1. carbon diffusion along the Σ=13 (431)[1̄11] symmetric tilt boundary of body-centred cubic Mo: r2SCAN (remark: this method missed its lab check) interstitial C migration energy along [1̄11] 0.63 eV, interstitial C migration energy along [25̄7] 1.71 eV
2. ruthenium (0001) bearing a complete H adlayer in the fcc positions, F atom (in C4HF6; bonded to C; F-C 1.31 Å; one of 2 alike) of reacted hexafluorobutadiene (turned into C4HF6 (with H from the slab, on Ru)), surface coverage 0.99 nm⁻²: RPBE ΔSCF on r2SCAN+rVV10 geometries (remark: not checked against measurements; other products may be lower) E_B(F 1s) plus adsorbate-free surface work function, minus E_B of F bonded to C in gaseous C₄F₆ (F–C 1.31 Å) -2.17 eV
3. H interstitial defect near the SiO₂–GaN(11̄00) interface, 1.3 Å into the GaN from interface 2, bonded to 1 N at charge +1, bonded to 3 Ga at charge -1, Fermi level at the VBM of GaN, against H2 molecules: r2SCAN (remark: one site in one model; not checked against measurements) formation energy (q = +1) -0.51 eV
4. P21/c Hf₀.₅Zr₀.₅O₂ with 12.5% of the cations replaced by La and 6.25% by Mo, fully relaxed, single Hf₁₃Zr₁₃La₄Mo₂O₆₄ SQS: r2SCAN+rVV10 (remark: the monoclinic phase is strongly distorted) effective number of nearest neighbors of Mo 5.3, average bond distance of Mo to its bonded neighbors 1.892 angstrom, effective number of nearest neighbors of O 2.9, average bond distance of O to its bonded neighbors 2.104 angstrom
5. a single B adatom on Au(111): RPBE (remark: the same calculation in r2SCAN+rVV10 missed its lab check on barriers) E_a for hopping along the fast-diffusion direction 0.088 eV
6. perovskite-phase CaTiO₃ with Na occupying 2 of the Ca sites and Nb occupying 2 of the Ti sites in 8 formula units, one special quasirandom structure, stress-free geometry, space group P1, pseudocubic a ≤ b ≤ c, mechanically clamped single domain at 0 K: r2SCAN+rVV10 with PBEsol's Born charges and ε∞ (remark: this method missed its lab check; the perovskite cell's tilts and polarity may come from its cation order; the cell is polar, so this may be a frozen ferroelectric's response; r2SCAN+rVV10 overestimates undoped CaTiO3's permittivity) ΔD/(ε_0 ΔE) along a between E = ±1 MV/cm 129, a-axis polarisation induced by a field of 1 MV/cm in the less polarisable sense 10.70 μC/cm2, capacitive energy density at an a-axis electric field of 1 MV/cm with the stiffer polarity 4.53 J/cm³
7. monolayer MoS₂ with 8.6 Cl per nm² adsorbed, cell area 1.40 nm²: RPBE//r2SCAN+rVV10 (remark: a rebuilt layer, which a real surface needn't reach) modification-induced vacuum level shift, measured against the potential deep inside the slab 0.46 eV
8. amorphous Si₂N₂O surface terminated with 1.7 NH₂, 3.4 OH and 3.4 NH groups per nm², band of the O-H stretch of OH bonded to Si (one mode per cell), simulation cell of 1.2 nm²: PBEsol (remark: one small patch, and a learned potential made the glass) average length of the bonds undergoing the stretching vibration 0.973 angstrom
9. TiSi2 in Cmcm, Sc on Si's site, the lowest of the inequivalent sites, rich limits set by the pure elements or spontaneous vacancies, ignoring other compounds: PBEsol on r2SCAN geometries (remark: not checked against measurements) solution energy of Sc under Ti-rich conditions, relative to bulk Sc -0.19 eV, solution energy of Sc under Si-rich conditions, relative to bulk Sc 0.82 eV
10. one cesium atom on free-standing monolayer 1H-WSe₂ with oxygen in place of one selenium of the upper face: rev-vdW-DF2 on r2SCAN+rVV10 geometries (remark: the same calculation in r2SCAN+rVV10 missed its lab check) E_bind at the most favourable binding site, free-atom reference, positive when bound 1.72 eV, transition-state energy for penetration relative to the free atom 8.86 eV, energy relative to an adatom on the pristine sheet at its deepest site -0.60 eV, transition-state energy for passing through the sheet, relative to an adatom on the pristine sheet 9.98 eV
11. the gas-phase dissociation SnEt2Cl → SnEt2 + Cl: CCSD(T)//ωB97X-D3(BJ) (remark: not checked against measurements) bond dissociation energy at 0 K 3.02 eV
12. rock-salt magnesium monoxide, Ti_{Mg}-B_{Mg} associate, charge +2, spin 1/2, about C1 symmetry, nucleus: O with 1 Ti at 2.09 Å and 5 Mg at 2.11 to 2.12 Å, 2.09 Å from the atom with the most spin: DD-PBE0 on HSE06 geometries isotropic ¹⁷O hyperfine constant A_iso 0.65 MHz, ¹⁷O dipolar hyperfine coupling T (A∥ = a_iso + 2T) -3.89 MHz, ¹⁷O quadrupole coupling constant 0.82 MHz, spin density integrated over the atom's Voronoi cell 0.026 electrons